First-principles data

Crystal, Symmetry, System, Method, Result
tetragonal BMg3N3, "P4/mmm, #123", -, r²SCAN, effective mass of electrons 0.30 mₑ
orthorhombic InO3Y, -, -, r²SCAN, effective mass of electrons 0.39 mₑ
BaMgGa, P4/nmm, on the lattice of BaMgSi, GGA-PBEsol, "basal-plane ρ_e-ph at 300 K 46.08 micro-ohm cm; ρ_c (phonon-limited, 300 K) 284.2 micro-ohm cm; EPC constant λ 0.508; electronic mean free path at T = 300 K 3.423 nm"
triclinic GeIn2K2O12Si3, "P1, #1", -, r²SCAN, effective mass of electrons 0.42 mₑ
trigonal CdKLiS2, "P3m1, #156", -, MS1, hole eff. mass (directional harmonic avg.) 0.747 mₑ
K2AcScSe4, P2/m, -, r²SCAN, ε_s 17.1
tetragonal Br2CdCl2Cs2, "I4/mmm, #139", -, PBE0, minimum optical phonon frequency ω_min at the Γ point (imaginary modes negative) 37.85 cm-1
rhombohedral AsSSn2, "R-3m, #166", -, optB86b-vdW, mean density of states in a window of roughly ±0.2 eV centred on E_F 0.520 states/eV per atom
rhombohedral ordered Cs0.5Na0.5H, "R3m, #160", -, r²SCAN, density 2.985 g/cc; mean nearest-neighbor separation 2.704 Å; lattice constant a 3.838 Å; c 20.66 Å; average distance from the Na site to its 6 nearest neighbors 2.604 Å
monoclinic CdLi2SeSiTe3, "Cm, #8", -, GGA-PBEsol, bulk modulus 31 GPa
rhombohedral AsGeK, "R3m, #160", -, GGA-PBEsol, effective mass of electrons 0.08 mₑ
orthorhombic B2Ga3P5, "Imm2, #44", fixed Ga3B2As5 cell, revPBE0, calculated E_gap 2.42 eV
orthorhombic As3In5OS2, "Pmm2, #25", -, r2SCAN+D4, formation energy -0.62 eV atom⁻¹
cubic AuCuHfZn, "F-43m, #216", -, HSE, mean density of states in a window of roughly ±0.2 eV centred on E_F 0.274 states/eV per atom; ⟨v_F⟩ 6.868 10⁵ m/s; Voigt–Reuss–Hill shear modulus 32.66 GPa; E_VRH 90.89 GPa; elastic stiffness c11 156.9 GPa; elastic stiffness c12 130.4 GPa
orthorhombic CHf3, "Immm, #71", -, HSEsol, calculated E_gap 0.00 eV
trigonal Pb2SSe2Zn, "P3m1, #156", -, r²SCAN, calculated E_gap 0.82 eV